r²SCAN+rVV10 predicts that La2H5 in I41/amd has a net magnetic moment of 0.00 μB per atom.

vdW-DF3-opt2 gives Ag2Br6Ir in P-31m a net magnetic moment of 0.00 μB per atom.

r²SCAN+D4 gives trigonal Te in P3121 a net magnetic moment of 0.00 μB per atom.

r²SCAN gives Ca4CdO5 in P4/nmm a net magnetic moment of 0.00 μB per atom.

r²SCAN+rVV10 gives F6NaRbSn in Pbcn a net magnetic moment of 0.00 μB per atom.

PBEsol predicts that NbPdSn in F-43m (remark: the magnetic order is undecided) has a net magnetic moment of 0.15 μB per atom.

r²SCAN+rVV10 predicts that HgLaNaSe3 in R3m has a net magnetic moment of 0.00 μB per atom.

r²SCAN gives WO2Cl2·H2O in Pmn21 a net magnetic moment of 0.00 μB per atom.

r²SCAN gives AsCuHLa in P3m1 a net magnetic moment of 0.00 μB per atom.

r²SCAN+rVV10 predicts that CdCs2Te2 in Pbam has a net magnetic moment of 0.00 μB per atom.

r²SCAN gives AgCd4P3 in I-4m2 a net magnetic moment of 0.00 μB per atom.

HSE06 predicts that CdNaP in P4/nmm has a net magnetic moment of 0.00 μB per atom.

r²SCAN predicts that BaHg3Te in P4/nmm has a net magnetic moment of 0.00 μB per atom.

r²SCAN predicts that BaInSn2 in P4/mmm has a net magnetic moment of 0.00 μB per atom.

r²SCAN predicts that CdICl in Pna21 has a net magnetic moment of 0.00 μB per atom.

r²SCAN+rVV10 predicts that O13Re2S2 in Pbcm has a net magnetic moment of 0.00 μB per atom.

PBE gives AuIrTh in I4/mmm a net magnetic moment of 0.00 μB per atom.

r²SCAN predicts that half-Heusler NiSbZn has a net magnetic moment of 0.00 μB per atom.

r²SCAN+rVV10 gives BaSb2Zn in P4/nmm a net magnetic moment of 0.00 μB per atom.

r²SCAN gives AuNaO2 in Cmcm a net magnetic moment of 0.00 μB per atom.

r²SCAN+rVV10 predicts that HO2Tl in R3m has a net magnetic moment of 0.00 μB per atom.

r²SCAN gives LaNiY6 in P-3m1 a net magnetic moment of 0.00 μB per atom.

r²SCAN predicts that As2CsPdTl in Imma has a net magnetic moment of 0.00 μB per atom.

r²SCAN gives Mg3N5Y3 in R3m a net magnetic moment of 0.00 μB per atom.